{"formula": "rhombohedral MgPb3SnS5", "sg": "R3m", "case": "(11-20) surface plane, film 4.0 angstroms in thickness", "xc": "DFT (r2SCAN)", "electron affinity χ [eV]": 2.81}
{"formula": "cubic Cs2CeCl6", "sg": "Fm-3m", "case": "(111) surface plane, film 6.1 angstroms in thickness", "xc": "r2SCAN+D4", "electron affinity χ [eV]": 5.25}
{"formula": "orthorhombic ordered Mg0.5Zn0.5S", "sg": "Pmc21", "case": "(010) surface plane, film 13.5 angstroms in thickness", "xc": "sX-LDA", "electron affinity χ [eV]": 3.44}
{"formula": "hexagonal Sr2Zn2GeSn", "sg": "P-6m2", "case": "(11-20) surface plane, film 4.5 angstroms in thickness", "xc": "r2SCAN+rVV10", "electron affinity χ [eV]": 2.82}
{"formula": "orthorhombic CaSn2O3", "sg": "Pnma", "case": "2D slab, 1 ML", "xc": "HISS", "electron affinity χ [eV]": 2.36}
{"formula": "CrPO5", "case": "nitrogen substituting for phosphorus (NP) in a sheet, 1 of 4 replaced", "xc": "r2SCAN+rVV10", "electron affinity χ [eV]": 5.69}
{"formula": "trigonal LaLuO3", "sg": "P3m1", "case": "(11-20) surface plane, film 7.5 angstroms in thickness", "xc": "SCAN", "electron affinity χ [eV]": 1.10}
{"formula": "trigonal ordered Cs0.5Na2.5Bi", "sg": "P3m1", "case": "(11-20) surface plane, film 10.9 angstroms in thickness", "xc": "DFT (LDA)", "electron affinity χ [eV]": 2.61}
{"formula": "trigonal NaCuBrI", "sg": "P3m1", "case": "(11-20) surface plane, film 10.8 angstroms in thickness", "xc": "AM05", "electron affinity χ [eV]": 2.02}
{"formula": "monoclinic Sn2PtS4Se2", "sg": "Cm", "case": "2D slab, 1 ML", "xc": "HSE06+D3", "remark": "doubtful", "electron affinity χ [eV]": 4.57}
{"formula": "InAl2NAs2", "case": "(11-20)-oriented film, slab thickness of about 8 Å, indexed in the ordered cell, As atoms nearest the surface replaced with Sb", "xc": "hybrid DFT (HSE06)", "electron affinity χ [eV]": 3.88}
{"formula": "monoclinic Sb6SeTe8", "sg": "C2/m", "case": "2D slab, 2 layers thick", "xc": "PBEsol+D3(BJ)", "electron affinity χ [eV]": 4.46}